We ran HSE06 on O on C's site next to Sn on C's site in C [Fd-3m] (charge -1, spin 1/2, about C1 symmetry, nucleus: C with 4 C at 1.52 to 1.55 Å, 2.28 Å from the atom with the most spin) and found that its ¹³C hyperfine A-tensor eigenvalue closest to zero is 50.0 MHz, its ¹³C hyperfine tensor eigenvalue with the second-largest absolute value is 50.1 MHz, its ¹³C hyperfine tensor eigenvalue with the largest absolute value is 65.2 MHz and its core spin-polarisation contribution to the ¹³C Fermi contact term is -3.89 MHz.
When a P-on-C substitution complexed with a Cl-on-C substitution in 4H-SiC (4H polytype, charge -1, spin 1/2, on the hexagonal site of C and the quasi-cubic site of C, about C1 symmetry, nucleus: C with 4 Si at 1.83 to 1.89 Å, 1.83 Å from the atom with the most spin) is calculated with HSE06 (remark: probably depends on the cell's size), the ¹³C hyperfine A-tensor eigenvalue closest to zero is 27.5 MHz, the ¹³C hyperfine tensor eigenvalue with the second-largest absolute value is 27.9 MHz, the ¹³C hyperfine tensor eigenvalue with the largest absolute value is 33.4 MHz and the core spin-polarisation contribution to the ¹³C Fermi contact term is -0.29 MHz.